{"compound": "Cs2TlLuF6 (cesium thallium lutetium fluoride)", "space_group": "Fm-3m", "method": "r²SCAN shifted to the HSE06 gap with spin–orbit coupling", "direct absorption onset at α = 10 μm⁻¹ [eV]": 5.79, "direct absorption coefficient at 589 nm [per μm]": 0.00, "theoretical maximum power conversion efficiency of a 0.5 μm thick solar cell from direct absorption [%]": 0.0}
{"compound": "Zr2I3Cl3", "space_group": "Amm2", "method": "r²SCAN+rVV10 shifted to the HSE06 gap", "direct absorption onset at α = 10 μm⁻¹ [eV]": 0.98, "theoretical maximum power conversion efficiency of a 0.5 μm thick solar cell from direct absorption [%]": 24.6}
{"compound": "Fr2CdFe(CN)6", "space_group": "Fm-3m", "method": "r²SCAN shifted to the HSE06 gap", "direct absorption onset at α = 10 μm⁻¹ [eV]": 6.05, "direct absorption coefficient at 589 nm [per μm]": 0.00, "theoretical maximum power conversion efficiency of a 0.5 μm thick solar cell from direct absorption [%]": 0.0}
{"compound": "Bi3Al5S12", "space_group": "Ia-3d", "method": "r²SCAN shifted to the HSE06 gap", "direct absorption onset at α = 10 μm⁻¹ [eV]": 3.25, "direct absorption coefficient at 589 nm [per μm]": 0.00, "theoretical maximum power conversion efficiency of a 0.5 μm thick solar cell from direct absorption [%]": 4.5}
{"compound": "Fr2NaCeF6 (francium sodium cerium fluoride)", "space_group": "Fm-3m", "method": "r²SCAN+U shifted to the HSE06 gap", "direct absorption onset at α = 10 μm⁻¹ [eV]": 5.74, "direct absorption coefficient at 589 nm [per μm]": 0.00, "theoretical maximum power conversion efficiency of a 0.5 μm thick solar cell from direct absorption [%]": 0.0}
{"compound": "RaSrZrSnO6", "space_group": "F-43m", "method": "r²SCAN shifted to the HSE06 gap", "direct absorption onset at α = 10 μm⁻¹ [eV]": 6.44, "direct absorption coefficient at 589 nm [per μm]": 0.00, "theoretical maximum power conversion efficiency of a 0.5 μm thick solar cell from direct absorption [%]": 0.0}
{"compound": "CsPm3F10", "space_group": "Fm-3m", "method": "r²SCAN shifted to the HSE06 gap", "direct absorption onset at α = 10 μm⁻¹ [eV]": 9.49, "direct absorption coefficient at 589 nm [per μm]": 0.00, "theoretical maximum power conversion efficiency of a 0.5 μm thick solar cell from direct absorption [%]": 0.0}
{"compound": "Fr2KBiF6", "space_group": "Fm-3m", "method": "r²SCAN shifted to the HSE06 gap", "direct absorption onset at α = 10 μm⁻¹ [eV]": 6.43, "direct absorption coefficient at 589 nm [per μm]": 0.00, "theoretical maximum power conversion efficiency of a 0.5 μm thick solar cell from direct absorption [%]": 0.0}